According to TASK, a (100)-oriented tetragonal MgCaSi₂P₄ surface (I4̄, no. 82) (film thickness 9.5 Å) has an ionization energy of 5.5 eV. At the WC level, a neutral tellurium vacancy in a sheet of PtTeCl₂ (periodic cell with 32 atoms) shows an electron affinity of 5.0 eV. At the r2SCAN+D3(BJ) level, monoclinic Si₂SSe₃ (C2/m, no. 12) shows an electron effective mass of 0.77 electron masses. According to HSE06, orthorhombic VCo₂SiGe (Cmcm, no. 63) (remark: doubtful: the cells may be in different spin or electronic states, so their differences needn't come from the stated change) has a density of states within about 0.4 eV of the Fermi level of 0.273 states/eV per atom, a spin polarisation near the Fermi level of 4.74 %, a largest spin moment on one atom of 2.092 μB and an energy of mixing from Co2VSi2 and Co2VGe2 in the I4/mmm structure of -83.21 meV/atom. According to r2SCAN, substitutional cadmium on the copper site (site 1 of 2) in famatinite-type Cu₃AsSe₄ (16.7% Cd doping) has a lattice constant a of 5.708 Å, a lattice constant c of 11.08 Å, a mean distance from the doped site to its 4 nearest neighbours of 2.656 Å and a change in volume per atom of 5.456 %. At the r2SCAN level, tetragonal La₂Ni₃AgSi₄ (lanthanum nickel silver silicide) (P4̄m2, no. 115) shows a lattice constant a of 4.141 Å and a lattice constant c of 9.865 Å. At the r2SCAN+rVV10 level, an ultrathin sheet of orthorhombic TaCoTe₅ (tantalum cobalt telluride) (Cmcm, no. 63) (2-layer) shows a work function of 5.1 eV. At the LDA level, a (110)-oriented orthorhombic LiHTe surface (Pmc2₁, no. 26) (film thickness 11.2 Å) shows an ionization energy of 5.0 eV. According to WC, tetragonal CuAgAsO₄ (I4̄, no. 82) (remark: doubtful: the moment doesn't fit the electron count, so bands are partly filled on this k-mesh) has a largest spin moment on one atom of 0.540 μB. According to r2SCAN, Ge substituting for Al in RuCuAl2 (Fm-3m) (1 in 16) has a substitution energy of 1.5 eV. At the HSE06 level, V4WIr5 (P4/mmm) (remark: doubtful: it includes the strain energy of another functional's geometry) shows a formation energy of -0.5 eV per atom. At the GAM level, monoclinic Ti₃Co₃Pt₂Al₂ intermetallic (C2/m, no. 12) shows a density of states within about 0.4 eV of the Fermi level of 0.860 states/eV per atom, a spin polarisation near the Fermi level of 8.01 % and a largest spin moment on one atom of 1.473 μB.